Task: estimate the r²SCAN result for Al3CoPtRu (#99) (under biaxial strain of +1.5% in the (001) plane).
Answer: density of states within about 0.2 eV of the Fermi level 0.285 states/eV per atom, spin polarisation near the Fermi level 1.46 % and largest spin moment on one atom 0.703 μB

Q: What does MS1 give for NiCo4Fe4Mn (#99) (same cell size and shape as MnFe4Pt4Ni)?
A: The density of states within about 0.2 eV of the Fermi level is 0.728 states/eV per atom, the spin polarisation near the Fermi level is -61.37 % and the largest spin moment on one atom is 3.881 μB.

Q: What does HSE06 give for Cr2Ti2C3 (#166) (same cell size and shape as Ti2Mo2C3) (remark: doubtful: the cells may be in different spin or electronic states, so their differences needn't come from the stated change)?
A: The density of states within about 0.2 eV of the Fermi level is 0.393 states/eV per atom.

Q: What does r²SCAN give for Mn4NbZr3 (#47)?
A: The density of states within about 0.2 eV of the Fermi level is 0.856 states/eV per atom, the spin polarisation near the Fermi level is -67.19 % and the largest spin moment on one atom is 0.929 μB.

Q: What does MS-B86bl give for MoSrPO2 (#123)?
A: The density of states within about 0.2 eV of the Fermi level is 0.318 states/eV per atom.

Q: What does TM give for Ga3Ir3NbTa2 (#38) (same cell size and shape as Ta2NbIr3Al3)?
A: The density of states within about 0.2 eV of the Fermi level is 0.378 states/eV per atom.

Q: What does LDA give for Sr2Rh2Ru (Immm)?
A: The density of states within about 0.2 eV of the Fermi level is 1.399 states/eV per atom, the spin polarisation near the Fermi level is 3.12 % and the largest spin moment on one atom is 0.230 μB.

Q: What does LDA+SOC give for Co7Mn (#225)?
A: The density of states within about 0.2 eV of the Fermi level is 1.716 states/eV per atom, the largest spin moment on one atom is 1.515 μB and the largest orbital moment on one atom, in size is 0.066 μB.